DFT results

Formula, Symmetry, Case, Functional, Remark, Principal ⁶⁹Ga hyperfine value (smallest in size) [MHz], Principal ⁶⁹Ga hyperfine value (middle in size) [MHz], Principal ⁶⁹Ga hyperfine value (largest in size) [MHz]
gallium(III) nitride, -, "Cd(Ga), charge 0, spin 1/2, about Cs symmetry, nucleus: Ga with 4 N at 1.94 to 1.95 Å, 1.95 Å from the atom with the most spin", hybrid DFT (HSE06), the isotropic part lacks core polarization, -82.7, -87.1, -88.6
cubic carbon, Fd-3m, "Ga(C), charge 0, spin 1/2, about C3v symmetry, nucleus: Ga with 4 C at 1.78 to 1.86 Å, part of the defect, 1.86 Å from the atom with the most spin", hybrid DFT (HSE06), the isotropic part lacks core polarization, -0.43, -232, -232
monoclinic gallia, -, "F(O)–Li(Ga) center, charge 0, spin 1/2, on the Ga site with 4 O at a mean 1.84 Å and the O site with 3 Ga at a mean 1.91 Å, about C1 symmetry, nucleus: Ga with 4 O at 1.83 to 1.86 Å, 3.33 Å from the atom with the most spin", hybrid DFT (HSE06), the isotropic part lacks core polarization, -13.4, -14.7, -14.9
gallium(III) arsenide, -, "Ti(i), charge +1, spin 3/2, about Td symmetry, nucleus: Ga with 4 As at 2.39 to 2.53 Å and 1 Ti at 2.63 Å, 2.63 Å from the atom with the most spin, mean of 4 alike", hybrid DFT (HSE06), the isotropic part lacks core polarization, -6.81, -6.81, 6.98